First-principles data

Cl-doped Σ7 (0001) twist grain boundary in hcp Ru, Γ = 1/1.33 atoms/nm²
functional: DFT (r2SCAN)
remark: this method missed its lab check
segregation energy from a substitutional site in bulk Ru (negative if bound) (most stable site): -1.30 eV

Co at the Ru(0001)/TiN(111) coincidence interface with N-terminated TiN, 1 solute per 1.01 nm², 16:13 surface unit cell match, twist angle 13.9°, TiN strain 0.3% and 0.3%
functional: DFT (PBEsol)
remark: not checked against measurements; an idealized interface, with no sites tried inside the TiN
segregation energy from a substitutional site in bulk Ru (negative if bound) (most stable site): -0.21 eV

Cl at the coincidence-site-lattice interface Ru(0001)/β-Si₃N₄(0001), substitutional on Ru (0.7 Å from the interface plane, one solute per 1.58 nm²), 25:3 commensurate cells, misorientation 30°, Si₃N₄ strains 2.6% and 2.6%
functional: DFT (r2SCAN)
remark: not checked against measurements; an idealized interface, with no sites tried inside the Si3N4
segregation energy from a substitutional site in bulk Ru (negative if bound): -2.11 eV